Q: What does r2SCAN with independent particles and HSE06's gap give for ilmenite CdSnO3 [R-3] (gap: HSE06, wavelength: 589, thickness: 500)?
A: The spread of the absorption onset energy E$_{onset}$ between polarisations is 0.07 eV, the linear absorption coefficient at a wavelength of 589 nm is 0.00 per μm, the photovoltaic efficiency limit for an absorber thickness of 500 nm is 2.7 %, the independent-particle electronic dielectric constant is 3.95 and the Abbe value is 21.4.

Task: estimate the r2SCAN meta-GGA result for the (001) surface of ZnAlCrO$_{4}$ [P4$_{1}$22, #91].
Answer: surface energy σ 1.71 J/m²

Q: What does a learned potential, on a structure that the potential relaxed and DFT didn't give for MgIrAs [P-62m, #189]?
A: The equilibrium volume V$_{0}$ from ML force field relaxation only (no DFT relaxation) is 16.15 A^3/atom, the formation energy from a machine-learning potential on its own relaxed structure without DFT relaxation is -0.425 eV/atom and the MLP-predicted formation energy with respect to competing phases for a structure relaxed by the MLP only, without DFT is 116 meV atom⁻¹.

Q: What does r2SCAN+U+rVV10 give for NiMo2O7 [P-1]?
A: The theoretical density is 5.07 g/cm^3.

Task: estimate the HSE06 hybrid DFT result for TbCuSeS [P2$_{1}$/c, #14] (remark: 4f moments left out).
Answer: magnetic moment per atom 0.00 μB per atom

Q: What does HSE06 hybrid DFT give for wadsleyite (magnesium orthosilicate)?
A: The computed band gap is 6.63 eV.
Experimentally, Mg2SiO4 (forsterite, Pnma) has a band gap of 8.7 eV (300 K, normal-incidence specular reflectance).

Task: estimate the r2SCAN meta-GGA result for YSb$_{5}$O$_{14}$ [P2$_{1}$, #4].
Answer: theoretical density 6.38 g/cm^3, energy relative to competing phases 40 meV atom⁻¹ and atomization energy per atom 4.58 eV/atom

Task: estimate the r2SCAN meta-GGA result for LaY2Ni2CuSi5S [Pmmn].
Answer: theoretical density 5.41 g/cm^3, energy relative to competing phases 33 meV atom⁻¹, atomization energy per atom 5.30 eV/atom and D(E$_{F}$) 0.23 per eV per atom

Task: estimate the r2SCAN meta-GGA result for CsBiMoO$_{5}$ [P2/c, #13].
Answer: bulk modulus B$_{0}$ 13 GPa

Q: What does OFR2 give for RhPtSb2 [Pmma]?
A: The V/N is 19.7 A^3/atom.

Task: estimate the r2SCAN meta-GGA result for the (2 0 1) surface of CaBe2Ge2-type TbIr₂Si₂.
Answer: surface energy σ 1.91 J/m²

Q: What does G₀W₀@r2SCAN (with r2SCAN's spin-orbit coupling added) give for BiAl(BO₃)₂ [R-3c]?
A: The computed direct QP gap (G₀W₀+SOC) is 5.40 eV and the smallest vertical gap minus band gap by single-shot GW including spin-orbit effects is 0.02 eV.

Q: What does r2SCAN meta-GGA give for BaBeSiO$_{2}$F$_{4}$ [P2$_{1}$, #4]?
A: The modulus of rigidity (G) is 17 GPa and the elastic modulus is 42 GPa.

Task: estimate the PBE0 result for K2NiF4-type dicalcium silicate.
Answer: computed E$_{g}$ (direct) 7.71 eV, theoretical density 3.87 g/cm^3 and energy relative to competing phases 180 meV atom⁻¹
When Ca2SiO4 (phase not stated) is measured, the density is 2.97 g/cm³ (293 K, approximate).

Q: What does HSE06 hybrid DFT give for NdTaO4 [C2/c] (remark: 4f levels left out)?
A: The computed band gap is 5.65 eV.

Q: What does r2SCAN+U give for NaLiCu$_{2}$Si$_{4}$O$_{12}$ [C2/m, #12]?
A: The formation energy from the elements is -2.33 eV/atom.